Simulation summary

Task: estimate the Boltzmann equation in r2SCAN result for RbAlF4 (Pmmn).
Answer: off-diagonal fraction κ_OD/κ_L at 300 K (BTE, r2SCAN) 19.09 %, lattice thermal conductivity anisotropy κ_max/κ_min at 300 K (r2SCAN) 3.8, minimum over directions of the r2SCAN lattice thermal conductivity (LTC) at 300 K 1.05 W/m·K, mean phonon Γ/ω (r2SCAN, 300 K) 3.9 % and directionally averaged lattice thermal conductivity κ_L at 300 K from the r2SCAN phonon BTE 2.99 W/m·K

Q: What does Boltzmann equation in r2SCAN+rVV10 give for Zn2SiSe4 (I-42m)?
A: The off-diagonal fraction κ_OD/κ_L at 300 K (BTE, r2SCAN) is 1.06 %, the ratio of maximum to minimum directional lattice thermal conductivity at 300 K from the Boltzmann transport equation with the r2SCAN functional is 1.53, the smallest principal value of the lattice thermal conductivity tensor at 300 K from the Boltzmann transport equation with r²SCAN is 6.54 W/m·K, the mean fractional phonon linewidth at T = 300 K from r²SCAN Boltzmann transport calculations is 0.98 % and the directionally averaged lattice thermal conductivity κ_L at 300 K from the r2SCAN phonon BTE is 7.69 W/m·K.